Calculated properties

We ran DFT (PBEsol) on monoclinic CdPb4Se3Te2 in #8 and found that its lowest optical-branch frequency at the BZ center (negative for an imaginary mode) is 39.36 1/cm.
We ran TASK on NiPt3O8 in P-3m1 and found that its hole eff. mass (directional harmonic avg.) is 2.337 m0.
We ran r2SCAN+rVV10 on HfSn4S4Se6 in P3m1 and found that its median optical transition energy is 4.938 eV.
We ran r2SCAN-L on tetragonal NbAg3 in #129 (uniaxial strain ∥ [001]: -0.5%) and found that its spectral reflectance at 589 nm is 68.27 %, its refractive index at a wavelength of 589 nm is 2.067, its k (589 nm) is 4.080, its refractive index at a wavelength of 193 nm is 0.936 and its k (193 nm) is 1.700.
We ran SevenNet-l3i5 (machine-learned potential) on Ni7CuN2 in P4/mmm and found that its lowest optical-branch frequency at the BZ center (negative for an imaginary mode) is -62.64 1/cm.
When Ba5SrLa2Cd8 in I4/mmm is calculated with PET-MAD-S 1.6 (machine-learned potential), the formation energy is -0.4 eV/atom.
When rhombohedral AgCu2Sn4 in #166 is calculated with DFT (PBEsol), the formation energy is 0.0 eV/atom.
We ran LAK on monoclinic selenium(IV) oxide in #9 and found that its hole eff. mass (directional harmonic avg.) is 2.688 m0.
When tetragonal Zr2Ni2GeSb in #122 is calculated with DFT (PBEsol), the volume per atom is 18 Å^3/atom.
We ran r2SCAN meta-GGA on Ga2O6BrCl in R3m and found that its ΘD (elastic) is 231.9 K.
We ran r2SCAN+rVV10 on tetragonal SrPbW2S8 in #82 and found that its hole eff. mass (directional harmonic avg.) is 1.329 m0.
We ran r2SCAN+D3(BJ) on hexagonal antimony pentachloride in #194 and found that its calculated bandgap energy is 2.0 eV.